Simulation summary

band alignment (HSE06, as a correction to r²SCAN) run on Mg₂ScTaO₆ (space group No. 146), (112̄0)-oriented surface, against: GaAs finished: conduction-band discontinuity ΔEC with respect to GaAs (HSE06 hybrid functional) = 1.89 eV, HSE06 valence band offset (hole barrier) from GaAs = 2.85 eV, limiting energy barrier from GaAs at the lowest-energy facet with the HSE06 hybrid functional = 1.89 eV
band alignment (HSE06, as a correction to r²SCAN+U) run on Ba₃Mo₂O₉ (space group No. 167), (011̄2)-oriented surface, against: GaAs finished: conduction-band discontinuity ΔEC with respect to GaAs (HSE06 hybrid functional) = 1.22 eV, HSE06 valence band offset (hole barrier) from GaAs = 1.63 eV, limiting energy barrier from GaAs at the lowest-energy facet with the HSE06 hybrid functional = 1.22 eV
band alignment (HSE06, as a correction to r²SCAN) run on Dy₂MgGeO₆ (space group No. 14), (010)-oriented surface, against: GaAs (remark: 4f levels left out) finished: conduction-band discontinuity ΔEC with respect to GaAs (HSE06 hybrid functional) = 2.86 eV, HSE06 valence band offset (hole barrier) from GaAs = 2.50 eV, limiting energy barrier from GaAs at the lowest-energy facet with the HSE06 hybrid functional = 2.50 eV
band alignment (HSE06, as a correction to r²SCAN) run on Pb₂ZrTiO₆ (space group No. 99), (110)-oriented surface finished: conduction-band discontinuity ΔEC with respect to GaAs (HSE06 hybrid functional) = 1.21 eV, HSE06 valence band offset (hole barrier) from GaAs = 0.89 eV, limiting energy barrier from GaAs at the lowest-energy facet with the HSE06 hybrid functional = 0.89 eV
band alignment (HSE06, as a correction to r²SCAN+U) run on CaNdNiTaO₆ (space group No. 2), (011)-oriented surface (remark: about 1.7 eV less on a face of like energy; 4f levels left out) finished: conduction-band discontinuity ΔEC with respect to GaAs (HSE06 hybrid functional) = 3.33 eV
band alignment (HSE06, as a correction to r²SCAN) run on double perovskite La₂MgGeO₆, (112̄0)-oriented surface, against: GaAs finished: conduction-band discontinuity ΔEC with respect to GaAs (HSE06 hybrid functional) = 2.67 eV, HSE06 valence band offset (hole barrier) from GaAs = 2.09 eV, limiting energy barrier from GaAs at the lowest-energy facet with the HSE06 hybrid functional = 2.09 eV
band alignment (HSE06, as a correction to r²SCAN) run on Ca₂DyNbO₆ (space group No. 7), (010)-oriented surface, against: GaAs (remark: 4f levels left out) finished: conduction-band discontinuity ΔEC with respect to GaAs (HSE06 hybrid functional) = 2.20 eV, HSE06 valence band offset (hole barrier) from GaAs = 1.85 eV, limiting energy barrier from GaAs at the lowest-energy facet with the HSE06 hybrid functional = 1.85 eV
band alignment (HSE06, as a correction to r²SCAN+U) run on Ca₃MoO₆ (space group No. 146), (112̄0)-oriented surface, against: GaAs (remark: a learned potential puts a cut that couldn't be used 0.14 J/m² lower) finished: conduction-band discontinuity ΔEC with respect to GaAs (HSE06 hybrid functional) = 0.76 eV, HSE06 valence band offset (hole barrier) from GaAs = 2.01 eV, limiting energy barrier from GaAs at the lowest-energy facet with the HSE06 hybrid functional = 0.76 eV
band alignment (HSE06, as a correction to r²SCAN) run on Ca₂ErTaO₆ (space group No. 146), (112̄0)-oriented surface (remark: 4f levels left out) finished: conduction-band discontinuity ΔEC with respect to GaAs (HSE06 hybrid functional) = 2.88 eV, HSE06 valence band offset (hole barrier) from GaAs = 1.84 eV, limiting energy barrier from GaAs at the lowest-energy facet with the HSE06 hybrid functional = 1.84 eV
band alignment (HSE06, as a correction to r²SCAN+U) run on Ra₃Mo₂O₉ (space group No. 8), (010)-oriented surface (remark: a learned potential puts a cut that couldn't be used 0.25 J/m² lower) finished: conduction-band discontinuity ΔEC with respect to GaAs (HSE06 hybrid functional) = 1.27 eV, HSE06 valence band offset (hole barrier) from GaAs = 1.04 eV, limiting energy barrier from GaAs at the lowest-energy facet with the HSE06 hybrid functional = 1.04 eV
band alignment (HSE06, as a correction to r²SCAN) run on Gd₂MgHfO₆ (space group No. 73), (111)-oriented surface finished: conduction-band discontinuity ΔEC with respect to GaAs (HSE06 hybrid functional) = 2.30 eV, HSE06 valence band offset (hole barrier) from GaAs = 1.43 eV, limiting energy barrier from GaAs at the lowest-energy facet with the HSE06 hybrid functional = 1.43 eV
band alignment (HSE06, as a correction to r²SCAN) run on Sc₂ZrO₅ (space group No. 15), (101̄)-oriented surface, against: GaAs (remark: about 0.6 eV less on a face of like energy) finished: conduction-band discontinuity ΔEC with respect to GaAs (HSE06 hybrid functional) = 1.52 eV, limiting energy barrier from GaAs at the lowest-energy facet with the HSE06 hybrid functional = 1.52 eV